Computed values

When the reaction Ru(Me-amd)2(CO)2(g) + 6 Al(CH3)3(g) → RuAl6(s) + 2 CH3CHNCH3(g) + CH2NH(g) + HCN(g) + 2 CO(g) + 18 CH3(g) (Me-amd: N,N'-dimethylacetamidinate) is calculated with ωB97M(2) with measured sublimation enthalpies and rev-vdW-DF2's formation energy of the solid (remark: the same calculation in ωB97M-V missed its lab check), the Δ_rH(298 K) is 33.34 eV.
We ran r2SCAN on a Ga atom (bonded to 4 O; to 5 O without the defect; 2.32 Å from the defect) at an O vacancy (charge +2; the missing O was bonded to 2 In and 1 Ga; nearest metals In at 2.2 Å, Ga at 2.3 Å, In at 2.6 Å, In at 3.0 Å and Ga at 3.4 Å) in amorphous In-Ga-Zn-O (In:Ga:Zn = 3:2:1) (remark: such values missed their lab check; a learned potential made the glass) and found that its C_Q(⁷¹Ga) is -12.3 MHz and its electric field gradient asymmetry parameter is 0.12.